Calculated properties

Within DFT (PBEsol), CaMg₄Y (No. 187) (biaxial ε_∥ = +1.6%, (0001) plane) is found to have a computed energy band gap of 0.0 eV. Within r2SCAN meta-GGA, BePdF₆ (No. 148) is found to have a computed energy band gap of 1.8 eV. ordered Ta₀.₂₅Nb₀.₇₅N (No. 25) (biaxial ε_∥ = +1.5%, (001) plane) was studied in DFT (PBEsol), where its computed energy band gap equals 0.0 eV. GaAl₂B₃N₆ (No. 8) (uniaxial strain ∥ [010]: +0.75%) was studied in PBE+D3(BJ), where its computed energy band gap equals 1.6 eV. ordered ZrSn₀.₅Si₀.₅O₄ (No. 119) (biaxial ε_∥ = +1%, (001) plane) was studied in MS2, where its computed energy band gap equals 3.6 eV. Within HSE06 hybrid DFT, gamma-Zn₃P₂O₈ ([001]–[010] shear strain: +4.5%) is found to have a computed energy band gap of 5.6 eV. Within r²SCAN+D3(BJ), In2Ge2O7 (Fd-3m) (at 2 GPa) is found to have a computed energy band gap of 2.2 eV. Measurements on In2Ge2O7 (C2/m) at ambient pressure find a band gap of 4.43 eV. Within HSE06@PBE, NaInS₂ (No. 166) (biaxial ε_∥ = +2%, (0001) plane) is found to have a computed energy band gap of 2.8 eV. Experiment gives unstrained NaInS2 (R-3m) a band gap of 2.3 eV.